First-principles data

compound & symmetry & system & theory & remark & result \\
\hline
tetragonal SrTiO3 & I4/mcm, No. 140 & ruthenium incorporated on the titanium sublattice (Ru_Ti), charge +1, spin 3/2, about C1 symmetry, nucleus: O with 1 Ru at 1.94 Å, 1 Ti at 2.01 Å and 2 Sr at 2.67 to 2.74 Å, 1.94 Å from the atom with the most spin & r2SCAN on HSE06 geometries & some of the distortion may be the host's own; in a test radical the isotropic part was over 25% off the all-electron value & ¹⁷O A_iso -5.00 MHz; anisotropic ¹⁷O hyperfine coupling constant b (A∥ = a + 2b) 3.63 MHz \\
gas-phase dissociative electron attachment e⁻ + TiCl4(thf) → TiCl3(thf)⁻ + Cl & - & thf: tetrahydrofuran & ωB97M-V//ωB97X-D3(BJ) & not checked against measurements; far from the other functionals & thermochemical threshold Eth(0 K) 1.40 eV \\